Simulation summary

## reaction Mo(CH2CHCH2)Cp(CO)2(g) + 18 N2O(g) → Mo(s) + 10 CO2(g) + 5 H2(g) + 18 N2(g)
rev-vdW-DF2 results
remark: this method missed its lab check, putting depositions too far uphill
ΔEel for the reaction: -41.30 eV
ΔG_rxn (200 °C, each gas at 1 bar): -52.18 eV
ΔG_rxn (300 °C, each gas at 1 bar): -54.10 eV
ΔG_rxn (400 °C, each gas at 1 bar): -56.07 eV

## reaction Ru(CH3)Cp(CO)2(g) + 14 H2O(g) → Ru(s) + 8 CO2(g) + 18 H2(g)
optB88-vdW//rev-vdW-DF2 results
remark: this method missed its lab check, putting depositions too far uphill
ΔEel for the reaction: 4.67 eV
ΔG_rxn (200 °C, each gas at 1 bar): -3.84 eV
ΔG_rxn (300 °C, each gas at 1 bar): -4.96 eV
ΔG_rxn (400 °C, each gas at 1 bar): -6.13 eV